Calculated properties

With DFT-PBEsol, we obtain for CrB-type nickel monoboride (-2.4% biaxial strain in the (100) plane) a maximum first-shell B–neighbour separation r_max of 1.752 Å and an ε⊥ (normal to the (100) plane) of 2.845 %.